DFT results

| compound | system | method | remark | result |
|---|---|---|---|---|
| gaseous Sb(CF3)3 | name: tris(trifluoromethyl)antimony | ωB97M-V//ωB97X-D3(BJ) | - | Sb 5p contribution to the orbital occupied by the extra electron at the optimized anion geometry 59 %; C 2s contribution to the orbital occupied by the extra electron at the optimized anion geometry 12 %; C 2p contribution to the orbital occupied by the extra electron at the optimized anion geometry 12 %; F 2p contribution to the orbital occupied by the extra electron at the optimized anion geometry 8 %; share of the attached electron's orbital in the relaxed anion not accounted for by the isolated atoms' occupied shells 6 %; excess-electron orbital RMS radius (optimised anion) 1.9 angstrom |
| gaseous SbH2(OMe) | name: dihydrido(methoxo)antimony | ωB97M-V//ωB97X-D3(BJ) | - | Sb 5p contribution to the orbital occupied by the extra electron at the optimized anion geometry 70 %; O 2p contribution to the orbital occupied by the extra electron at the optimized anion geometry 10 %; H 1s contribution to the orbital occupied by the extra electron at the optimized anion geometry 4 %; O 2s contribution to the orbital occupied by the extra electron at the optimized anion geometry 4 %; share of the attached electron's orbital in the relaxed anion not accounted for by the isolated atoms' occupied shells 10 %; excess-electron orbital RMS radius (optimised anion) 2.3 angstrom |
| gaseous SbHBr | name: bromohydridoantimony | ωB97M-V//ωB97X-D3(BJ) | - | Sb 5p contribution to the orbital occupied by the extra electron at the optimized anion geometry 93 %; Br 4p contribution to the orbital occupied by the extra electron at the optimized anion geometry 6 %; excess-electron orbital RMS radius (optimised anion) 1.9 angstrom |
| gaseous SbF2 | name: antimony difluoride | ωB97M-V//ωB97X-D3(BJ) | - | Sb 5p contribution to the orbital occupied by the extra electron at the optimized anion geometry 90 %; F 2p contribution to the orbital occupied by the extra electron at the optimized anion geometry 8 %; excess-electron orbital RMS radius (optimised anion) 1.9 angstrom |
| gaseous SbCl2Br | name: bromodichloroantimony | ωB97M-V//ωB97X-D3(BJ) | - | Sb 5p contribution to the orbital occupied by the extra electron at the optimized anion geometry 75 %; Cl 3p contribution to the orbital occupied by the extra electron at the optimized anion geometry 14 %; Br 4p contribution to the orbital occupied by the extra electron at the optimized anion geometry 9 %; excess-electron orbital RMS radius (optimised anion) 2.0 angstrom |
| gaseous SbFBr | name: bromofluoroantimony | ωB97M-V//ωB97X-D3(BJ) | a ground state's spin is unsure | Sb 5p contribution to the orbital occupied by the extra electron at the optimized anion geometry 89 %; Br 4p contribution to the orbital occupied by the extra electron at the optimized anion geometry 6 %; excess-electron orbital RMS radius (optimised anion) 1.9 angstrom |
| gaseous SbH2(SiMe3) | name: dihydrido(trimethylsilyl)antimony | ωB97M-V//ωB97X-D3(BJ) | the ion is at best metastable | Sb 5p contribution to the orbital occupied by the extra electron at the optimized anion geometry 43 %; H 1s contribution to the orbital occupied by the extra electron at the optimized anion geometry 38 %; Sb 5s contribution to the orbital occupied by the extra electron at the optimized anion geometry 5 %; share of the attached electron's orbital in the relaxed anion not accounted for by the isolated atoms' occupied shells 9 %; excess-electron orbital RMS radius (optimised anion) 2.3 angstrom |
| gaseous SbH2(iPr) | name: dihydrido(isopropyl)antimony | ωB97M-V//ωB97X-D3(BJ) | the ion is at best metastable | Sb 5p contribution to the orbital occupied by the extra electron at the optimized anion geometry 48 %; H 1s contribution to the orbital occupied by the extra electron at the optimized anion geometry 20 %; C 2p contribution to the orbital occupied by the extra electron at the optimized anion geometry 16 %; C 2s contribution to the orbital occupied by the extra electron at the optimized anion geometry 5 %; share of the attached electron's orbital in the relaxed anion not accounted for by the isolated atoms' occupied shells 8 %; excess-electron orbital RMS radius (optimised anion) 2.4 angstrom |
| gaseous SbEtCl2 | name: dichloro(ethyl)antimony | ωB97M-V//ωB97X-D3(BJ) | - | Sb 5p contribution to the orbital occupied by the extra electron at the optimized anion geometry 82 %; Cl 3p contribution to the orbital occupied by the extra electron at the optimized anion geometry 14 %; excess-electron orbital RMS radius (optimised anion) 1.9 angstrom |
| gaseous SbCl2 | name: antimony dichloride | ωB97M-V//ωB97X-D3(BJ) | a ground state's spin is unsure | Sb 5p contribution to the orbital occupied by the extra electron at the optimized anion geometry 88 %; Cl 3p contribution to the orbital occupied by the extra electron at the optimized anion geometry 10 %; excess-electron orbital RMS radius (optimised anion) 1.9 angstrom |
| gaseous SbF | name: antimony monofluoride | ωB97M-V//ωB97X-D3(BJ) | - | Sb 5p contribution to the orbital occupied by the extra electron at the optimized anion geometry 94 %; excess-electron orbital RMS radius (optimised anion) 2.0 angstrom |
| gaseous SbH2(OEt) | name: ethoxodihydridoantimony | ωB97M-V//ωB97X-D3(BJ) | - | Sb 5p contribution to the orbital occupied by the extra electron at the optimized anion geometry 70 %; O 2p contribution to the orbital occupied by the extra electron at the optimized anion geometry 14 %; H 1s contribution to the orbital occupied by the extra electron at the optimized anion geometry 8 %; excess-electron orbital RMS radius (optimised anion) 2.1 angstrom |